Computed values

| crystal | system | method | remark | log10 of the net rate per site in s⁻¹ at 150 °C, for this reaction in the absence of competing ones | log10 of the net rate per site in s⁻¹ at 250 °C, for this reaction in the absence of competing ones | log10 of the net rate per site in s⁻¹ at 350 °C, for this reaction in the absence of competing ones |
|---|---|---|---|---|---|---|
| OH-terminated α-cristobalite SiO2(101) (single silanols, 4.9 OH/nm²) | reaction O-[C3H9Si]* + Ru(EtCp)2 → O-Ru(EtCp)* + [C3H9Si]EtCp (Ru(EtCp)2 = bis(ethylcyclopentadienyl)ruthenium) at a full inhibitor layer of (dimethylamino)trimethylsilane (bound by SiMe3(NMe2) + H* → SiC3H9* + C2H7N; 2.5 per nm²), 1.63 nm² supercell, gas pressure 10 Pa | transition-state theory on r²SCAN+rVV10 | not checked against measurements; from a constrained structure, not a true saddle; the final products' energy is unknown; with estimated vibrations | -58.1 | -47.6 | -40.5 |